Simulation summary

formula; system; functional; remark; result
Σ83 (119)[1-10] symmetric tilt grain boundary in rock-salt TaC; -; r2SCAN meta-GGA; -; distance from the center of the largest interstitial hole to the nearest nucleus 2.27 Å
one He atom on free-standing graphene with a divacancy whose 4 rim atoms are replaced by N; at the saddle point for passage through the sheet; r²SCAN+rVV10; -; "frozen-sheet ν̃_harm of the highest guest mode 824 cm-1; harmonic wavenumber ν̃ of the 2nd highest guest mode (rigid membrane) 726 cm-1; imaginary wavenumber along the reaction path (frozen sheet) 477 cm-1"
Si36N22C28H54 model of a-SiCN:H at 39 at% H; reaction Si-CH3 + H2S → Si-SH + CH4 of one molecule with one Si-CH3 bond, scission of a representative 1.86 Å bond, with 2 N and 2 C around the attacked silicon and 3 H and 1 Si around the leaving carbon, whose other bonds lie 110°, 111° and 112° from it; PBE0-D3(BJ) on r²SCAN+rVV10 geometries; "not checked against measurements; the glass is a bond-switching model"; energy of the pre-reaction complex relative to the gas-phase molecule and the bare glass -0.31 eV
amorphous Al2O3 surface with an OH density of 7.2 nm⁻²; "HfCl4 adsorbed on a full inhibitor layer of butylphosphonic acid (bound by BuPO3H2 + OH* → PC4H10O3* + H2O; 5.4 per nm²), less one molecule per cell,, lateral cell area: 1.11 nm²"; transition-state theory on HSE06-D3(BJ)//r²SCAN+rVV10; "not checked against measurements; it binds more strongly between the inhibitors; one patch of a glass that a learned potential made; rates may be too high at low temperature; the reference layer relaxed to a lower form; the slab has a lower form; with estimated vibrations"; "Arrhenius parameter Ea of molecular desorption at 250 °C 0.86 eV; log10 of the rate coefficient for molecular desorption in s⁻¹ at 150 °C 7.3; log10 of the rate coefficient for molecular desorption in s⁻¹ at 250 °C 9.3; log10 of the rate coefficient for molecular desorption in s⁻¹ at 350 °C 10.6"
diamond cubic silicon; pair made of an Al substitutional and O at an interstitial site, charge 0, spin 1/2, about Cs symmetry, nucleus: Si with 4 Si at 2.36 to 2.37 Å, 3.66 Å from the atom with the most spin, mean of 2 alike; DD-PBE0 on HSE06 geometries; "this charge is never the stable one; probably depends on the cell's size; sensitive to the k-mesh; the isotropic part lacks core polarization"; "A_iso(²⁹Si) -5.21 MHz; ²⁹Si anisotropic HFCC A_aniso (A∥ = A_iso + 2A_aniso) -3.38 MHz"
atomic O on I-precovered Ru(0001) (5.9 I/nm²); simulation cell of 1.02 nm² in the surface plane; r²SCAN+rVV10//rev-vdW-DF2; the same calculation in rev-vdW-DF2 missed its lab check on clean surfaces; "formation energy w.r.t. H2O(g) + H2(g) -0.05 eV; adsorption energy difference from the bare surface (positive if weaker) 0.67 eV"
gaseous PF3; name: phosphorus trifluoride; ωB97M-V without VV10//ωB97X-D3(BJ); -; "dipole moment 1.10 D; static isotropic electronic polarizability α_iso 3.90 Å3"
gaseous ReOCl; name: chlorooxorhenium; ωB97M-V without VV10//ωB97X-D3(BJ); -; dipole moment 1.45 D